Computed values

| compound | case | method | remark | result |
|---|---|---|---|---|
| pristine NiAl(110) | C atom (bonded to 2 H and O, and to Ni of the surface) of intact adsorbed HCHO, surface coverage 1.08 nm⁻² | r²SCAN ΔSCF on r²SCAN+rVV10 geometries | not checked against measurements | shift in C 1s binding energy from that of C bonded to 2 H and O in HCHO vapor, after adding the surface's pre-adsorption work function -5.43 eV; initial-state part of the C 1s shift (relative to C bonded to 2 H and O in gaseous HCHO, after adding the adsorbate-free surface's work function) -0.82 eV; final-state (screening) part of the C 1s shift (relative to C bonded to 2 H and O in gaseous HCHO, after adding the adsorbate-free surface's work function) -4.61 eV |
| amorphous InGaZnO4 with 6.9 OH per nm² | C atom (bonded to 2 H and C, and to O of the surface) of intact adsorbed C2H4, coverage 0.86 per nm² | HSE06 ΔSCF on r²SCAN+rVV10 geometries | not checked against measurements; one small patch, and a learned potential made the glass; the surface is metastable, as it has a lower form; a bond of the surface opens | C 1s core-level shift with respect to C bound to 2 H and another C in gaseous C$_{2}$H$_{4}$ 0.29 eV |
| Si(100)-(2×1), with one F on each dimer atom | C atom (bonded to H and 2 C; one of 3 alike) of intact adsorbed pyridine, coverage 0.85 per nm² | r²SCAN ΔSCF on r²SCAN+rVV10 geometries | not checked against measurements; at best metastable, as a reacted form is lower; less sure, as electrons probably drifted into a level that the hole pulls down | core-level C 1s binding-energy shift (relative to C bonded to H and 2 C in gaseous pyridine, 1.39 and 1.39 Å from its heavy neighbours) 1.00 eV; final-state (screening) part of the C 1s shift (relative to C bonded to H and 2 C in gaseous pyridine, 1.39 and 1.39 Å from its heavy neighbours) -1.63 eV |
| O-covered Mo(110) (0.50 ML, threefold sites, 2×1) | C atom (in C3H7Cl2Si; bonded to 2 H and 2 C) of reacted Si(nPr)Cl3 (split into C3H7Cl2Si (on O) and Cl (on Mo)), surface coverage 0.89 nm⁻² | RPBE ΔSCF on r²SCAN+rVV10 geometries | not checked against measurements; other products may be lower | core-level C 1s binding-energy shift (relative to C bonded to 2 H and 2 C in gaseous Si(nPr)Cl3, after adding the adsorbate-free surface's work function) -1.36 eV |
| hydroxylated m-HfO$_{2}$($\bar{1}$11) with terminal and bridging OH coverages of 2.3 and 2.3 nm⁻² | C atom (bonded to 3 H and C) of intact adsorbed acetic acid, surface coverage 0.76 nm⁻² | PBEsol ΔSCF on r²SCAN+rVV10 geometries | not checked against measurements; at best metastable, as a reacted form is lower | C 1s core-level shift with respect to C bound to 3 H and another C in gaseous AcOH -0.86 eV |
| am-SiO$_{2}$ with a surface concentration of 4.1 Si-CH$_{3}$ moieties per nm² | C atom (in CO2; bonded to 2 O, and to C of the surface) of reacted CO2 (turned into C2H3O2 (with CH3 from the slab, on Si)), surface coverage 0.69 nm⁻² | HSE06 ΔSCF on r²SCAN+rVV10 geometries | not checked against measurements; one small patch, and a learned potential made the glass; other products may be lower | ΔBE(C 1s) vs. gas-phase CO$_{2}$ (reference C bonded to 2 O) -3.66 eV |
| bare (0001) surface of α-Al$_{2}$O$_{3}$ | C atom (in C5H5; bonded to H and 2 C; one of 4 alike) of reacted ZrCp(NMe2)3 (split into C6H18N3Zr (on Al and O) and C5H5 (on Al)), surface coverage 0.73 nm⁻² | PBEsol ΔSCF on r²SCAN+rVV10 geometries | not checked against measurements; other products may be lower | core-level C 1s binding-energy shift (relative to C bonded to H, 2 C and Zr in gaseous ZrCp(NMe2)3) -1.66 eV |
| Ru(0001) slab with an ordered (2×2) overlayer of O adatoms in threefold hcp positions (¼ monolayer) | C atom (in C6H14NSi; bonded to H, N and 2 C; one of 2 alike) of reacted SiH3(NiPr2) (split into C6H14NSi (on O and Ru) and 3 × H (on Ru)), surface coverage 0.99 nm⁻² | r²SCAN ΔSCF on r²SCAN+rVV10 geometries | not checked against measurements; other products may be lower; the hole is probably overscreened in this small cell | core-level C 1s binding-energy shift (relative to C bonded to H, N and 2 C in gaseous SiH3(NiPr2), after adding the adsorbate-free surface's work function) -0.52 eV; final-state (screening) part of the C 1s shift (relative to C bonded to H, N and 2 C in gaseous SiH3(NiPr2), after adding the adsorbate-free surface's work function) -1.41 eV |
| p(2×2)-O/Ir(111) (0.25 ML, fcc hollow) | C atom (bonded to 2 C and 2 Co) of intact adsorbed dicobalt hexacarbonyl tert-butylacetylene, surface coverage 0.98 nm⁻² | RPBE ΔSCF on r²SCAN+rVV10 geometries | not checked against measurements; at best metastable, as a reacted form is lower | core-level C 1s binding-energy shift (relative to C bonded to 2 C and 2 Co in gaseous CCTBA, after adding the adsorbate-free surface's work function) -0.74 eV |
| Si$_{3}$N$_{4}$ (amorphous, 4.3 NH$_{2}$ + 4.3 NH per nm²) | C atom (bonded to 3 H and N; one of 8 alike) of intact adsorbed Sn(NMe2)4, surface coverage 0.86 nm⁻² | PBEsol ΔSCF on r²SCAN+rVV10 geometries | not checked against measurements; one small patch, and a learned potential made the glass; the surface is metastable, as it has a lower form; partly dissociated, with a bond stretched by over 18%; a bond of the surface opens | shift in C 1s binding energy from that of C bonded to 3 H and N in tetrakis(dimethylamido)tin(IV) vapour -0.92 eV |
| clean C54-TiSi$_{2}$(001) | C atom (bonded to 3 H and O) of intact adsorbed MeOH, surface coverage 0.64 nm⁻² | PBEsol ΔSCF on r²SCAN+rVV10 geometries | not checked against measurements; the thin slab distorts; the surface is metastable, as it has a lower form | core-level C 1s binding-energy shift (relative to C bonded to 3 H and O in gaseous MeOH, after adding the adsorbate-free surface's work function) -1.43 eV |
| bare Cu(111) | C atom (bonded to 3 H and N; one of 6 alike) of intact adsorbed SiH(NMe2)3, coverage 1.14 per nm² | PBEsol ΔSCF on r²SCAN+rVV10 geometries | not checked against measurements | C 1s XPS chemical shift vs. gas-phase SiH[N(CH3)2]3 (C bonded to 3 H and N) after adding the surface's pre-adsorption work function -0.67 eV |
| bare AlN(10-10) | C atom (bonded to 3 H and Al, and to Al of the surface) of intact adsorbed AlMe2Cl, coverage 1.08 per nm² | HSE06 ΔSCF on r²SCAN+rVV10 geometries | not checked against measurements; at best metastable, as a reacted form is lower | C 1s binding energy shift relative to C bonded to 3 H and Al in gas-phase AlMe2Cl -0.64 eV |
| bare CoSi2(111), ending in a Si-Co-Si trilayer | C atom (bonded to H and 2 C, and to Si of the surface; one of 2 alike) of intact adsorbed CpH, coverage 0.91 per nm² | PBEsol ΔSCF on r²SCAN+rVV10 geometries | not checked against measurements | core-level C 1s binding-energy shift (relative to C bonded to H and 2 C in gaseous CpH, 1.35 and 1.49 Å from its heavy neighbours, after adding the adsorbate-free surface's work function) -1.01 eV |
| clean (010) face of orthorhombic NiSi (Pnma, shortest axis b) | C atom (bonded to 3 H and N; one of 3 alike) of intact adsorbed AlH3(NMe3), surface coverage 0.89 nm⁻² | r²SCAN ΔSCF on r²SCAN+rVV10 geometries | not checked against measurements; the thin slab distorts; the surface is metastable, as it has a lower form; at best metastable, as a reacted form is lower; the hole is probably overscreened in this small cell | core-level C 1s binding-energy shift (relative to C bonded to 3 H and N in gaseous AlH3(NMe3), after adding the adsorbate-free surface's work function) 0.16 eV; final-state (screening) part of the C 1s shift (relative to C bonded to 3 H and N in gaseous AlH3(NMe3), after adding the adsorbate-free surface's work function) -1.62 eV |
| bare W(110) | C atom (bonded to 3 H and C; C-C 1.51 Å) of intact adsorbed acetone, coverage 0.88 per nm² | RPBE ΔSCF on r²SCAN+rVV10 geometries | not checked against measurements | core-level C 1s binding-energy shift (relative to C bonded to 3 H and C in gaseous acetone, after adding the adsorbate-free surface's work function) -1.86 eV |